Computed values

Ti2VAg (P4/mmm)
functional: r²SCAN
elastic constant C11: 172 GPa
elastic constant C12: 64.1 GPa
elastic constant C13: 105 GPa
elastic constant C33: 131 GPa
elastic constant C44: 52.4 GPa
elastic constant C66: 31.6 GPa

Pd4Cu3Zn (No. 139)
functional: r²SCAN
number of 4d electrons per palladium atom in filled states: 9.5
occupied Pd 4d band centre relative to EF: -2.64 eV
number of 3d electrons per copper atom in filled states: 9.8
occupied Cu 3d band centre relative to EF: -2.03 eV
number of 3d electrons per zinc atom in filled states: 10
occupied Zn 3d band centre relative to EF: -6.98 eV